Computed values

1. MgZn3S2Te2 [Pm]: PBEsol calculated widest gap near the Fermi level 0.652 eV, calculated gap between filled and empty levels 0.652 eV
2. Ni3Sb [I4/mmm]: PET-OMat-S (machine-learned potential) shear modulus (Hill average) 64.45 GPa, Young's modulus (Hill average) 171.2 GPa, elastic constant C11 235.5 GPa, elastic constant C12 134.9 GPa, elastic constant C13 131.1 GPa, elastic constant C33 226.1 GPa
3. BaScAgS2Se [Cmcm]: PBEsol transverse speed of sound in a polycrystal 1.810 km/s, elastic Debye temperature 213.5 K
4. Ta4Au, (001) thin film, thickness ≈ 11 Å, indexed as {110} in the underlying cubic cell, Nb substituted for the outermost Ta: BLYP work function 4.15 eV
5. Mg4AgGa5 [P4/mmm]: r²SCAN volume 18.0 Å³ per atom
6. Nb3Zr3GeSi2 [P-62m]: PET-MAD-S 1.6 (machine-learned potential) shear modulus (Hill average) 67.42 GPa, Young's modulus (Hill average) 174.1 GPa, elastic constant C11 228.7 GPa, elastic constant C12 106.3 GPa, elastic constant C13 95.20 GPa, elastic constant C33 204.3 GPa
7. (110) Y5Pd4Ga surface [P4/mmm], t_film = 4.9 Å: PBEsol work function 3.09 eV
8. Y2TeSe [P4mm]: r2SCAN+SOC density of states within about 0.4 eV of the Fermi level 0.485 states/eV per atom
9. CaRh2GeP [I4mm], neutral P-on-Ge antisite, 25-atom cell: PBEsol density of states within about 0.4 eV of the Fermi level 0.509 states/eV per atom
10. Al2O3 [Pbcn], zinc at the aluminum position, 1 out of 16: HSE06 (remark: doubtful: it includes the strain energy of another functional's geometry) substitution energy 6.67 eV
11. (100) Ta3W2Mo surface [P2/m], t_film = 5.6 Å: r²SCAN mean distance to the nearest neighbour 2.590 Å, distance between the film's outermost nuclei 4.274 Å, shortest distance between two atoms 2.476 Å
12. Zr3TiSe8 [R-3m], 2D form, layer count 2: rVV10 electron affinity 5.52 eV
13. Si5C7 [Pmm2], arsenic at the silicon position (site 4 of 5), 1 out of 20: PBEsol substitution energy 3.03 eV
14. (100) LaZnAl surface [Imm2], t_film = 9.2 Å: HSE06 calculated band gap 0.00 eV
15. Al8P5As3 [Pm]: r²SCAN volume 21.4 Å³ per atom
16. Au3NbTe4 [P-43m], lead at the gold position, 1 out of 12: r²SCAN calculated widest gap near the Fermi level 0.756 eV, calculated gap between filled and empty levels 0.000 eV
17. Nb8Zr [C2/m]: r²SCAN density of states within about 0.4 eV of the Fermi level 1.359 states/eV per atom
18. MnFe2Co8Ni [Cmm2]: MEAM (force field) shear modulus (Hill average) 79.08 GPa, Young's modulus (Hill average) 209.3 GPa, Poisson's ratio (Hill average) 0.324, longitudinal speed of sound in a polycrystal 5.956 km/s, transverse speed of sound in a polycrystal 3.042 km/s, elastic Debye temperature 452.4 K
19. (110) chalcopyrite AgInSe2 surface, t_film = 6.4 Å: WC electron affinity 4.33 eV
20. (110) TiV4Pt5 surface [P4/mmm], t_film = 7.6 Å: r2SCAN+D3(BJ) work function 4.66 eV
21. Ba2ScO4 [I4/mmm]: r²SCAN calculated band gap 0.00 eV
22. (11-20) MgCuAs surface [P3m1], t_film = 6.2 Å: AM05 (remark: doubtful: it includes the strain energy of another functional's geometry) surface energy 0.90 J/m²
23. Rh4ZnGe2 [P4/mmm], cadmium at the zinc position, 1 out of 4: HSE06 substitution energy 1.64 eV
24. (10-10) Ti3ZnN surface [P63/mmc], t_film = 19.6 Å: LDA work function 4.35 eV
25. CaAl2Te4 [P4/nbm], (100) surface, 8.0 Å film: HSE03 ionization energy 6.14 eV
26. Al2SbBi [I-42d]: r2SCAN+rVV10 volume 30.5 Å³ per atom
27. Mg2Sc2Zr, (001) film, about 11 Å thick (on the ordered crystal's own axes), with Hg for the outermost Mg: vdW-DF-cx density of states within about 0.2 eV of the Fermi level 1.194 states/eV per atom
28. GeSi5 [P63mc], neutral germanium-on-silicon antisite defect (site 2 of 5), 48-atom supercell, Ge-rich conditions: r²SCAN (remark: doubtful) formation energy 0.06 eV
29. CdO [Fm-3m]: LDA (remark: doubtful: the average over energy may be far from the value at the Fermi level itself, and can even change the other way) density of states within about 0.4 eV of the Fermi level 0.280 states/eV per atom
30. Mg3Zn2In, (110) thin film, slab thickness of about 9 Å, indexed in the ordered cell, Mg atoms nearest the surface replaced with Li: PBEsol mean distance to the nearest neighbour 2.811 Å, height between the outermost atoms 8.353 Å, distance from a replaced site to the nearest atom of the rest of the film 2.807 Å
31. NaAgZn2In2S6 [Pm]: r²SCAN electron effective mass 0.20 electron masses
32. AcCd2BiO6 [R3], gold at the cadmium position (site 2 of 2), 1 out of 6: r²SCAN lattice constant c 15.60 Å, mean distance from the doped site to its 6 nearest neighbours 2.266 Å, change in volume per atom 1.312 %